First-principles data

a free-standing (0001) film of 6 cation layers cut from wurtzite (P63mc) ZnO (2×2 cell, with 4 × (OH⁻ added on the positive face and H⁺ added on the negative face) per 36 Å² cell) was studied in r²SCAN+rVV10 (remark: not checked against measurements; without spin, though a triplet is lower in r2SCAN+rVV10), where its mean cation Bader charge QB in cation layer 1 from the positively polarised surface equals 1.41 e, its mean cation Bader charge QB in cation layer 2 from the positively polarised surface equals 1.29 e, its mean cation Bader charge QB in cation layer 3 from the positively polarised surface equals 1.27 e, its mean cation Bader charge QB in cation layer 4 from the positively polarised surface equals 1.27 e, its mean cation Bader charge QB in cation layer 5 from the positively polarised surface equals 1.27 e and its mean cation Bader charge QB in cation layer 6 from the positively polarised surface equals 0.97 e.
Within r²SCAN+rVV10, an unsupported 5-cation-layer ZrO2 (101) slab cleaved from the tetragonal P42/nmc phase (hkl in the 3.6 × 3.6 × 5.2 Å cell setting, NH-for-O substitution at 4 per 45 Å² on each face) (remark: not checked against measurements; sensitive to the arrangement of H) is found to have a layer-averaged cation Bader charge (cation layer 1, numbered from the side with the higher vacuum level) of 2.56 e, a layer-averaged cation Bader charge (cation layer 2, numbered from the side with the higher vacuum level) of 2.64 e, a layer-averaged cation Bader charge (cation layer 3, numbered from the side with the higher vacuum level) of 2.68 e, a layer-averaged cation Bader charge (cation layer 4, numbered from the side with the higher vacuum level) of 2.64 e and a layer-averaged cation Bader charge (cation layer 5, numbered from the side with the higher vacuum level) of 2.56 e.
Within r²SCAN+rVV10, an unsupported 8-cation-layer Hf0.5Zr0.5O2 (112) slab cleaved from the tetragonal P42/nmc phase (3.6 × 3.6 × 5.2 Å cell setting, Hf/Zr ordered in alternate layers, substitutional NH on 1 O site(s) per 37 Å² of each surface) (remark: not checked against measurements; it may have no barrier to the lower form; only metastable) is found to have an average Bader charge on the cations of cation plane 1, counting inwards from the surface (mean of the two sides) of 2.57 e, an average Bader charge on the cations of cation plane 2, counting inwards from the surface (mean of the two sides) of 2.62 e, an average Bader charge on the cations of cation plane 3, counting inwards from the surface (mean of the two sides) of 2.67 e and an average Bader charge on the cations of cation plane 4, counting inwards from the surface (mean of the two sides) of 2.68 e.
a free-standing (010) film of 6 cation layers cut from antipolar orthorhombic (Pbca) HfO2 (indexed on a 10.0 × 5.2 × 5.0 Å cell, with 2 × (O replaced by NH) on each face per 50 Å² cell) was studied in r²SCAN+rVV10 (remark: not checked against measurements), where its average Bader charge on the cations of cation plane 1, counting inwards from the surface (mean of the two sides) equals 2.55 e, its average Bader charge on the cations of cation plane 2, counting inwards from the surface (mean of the two sides) equals 2.63 e and its average Bader charge on the cations of cation plane 3, counting inwards from the surface (mean of the two sides) equals 2.66 e.